compound, space group, theory, magnetic moment [μB/atom]
Li2TiWO6, R3, DFT-PBEsol, 0.00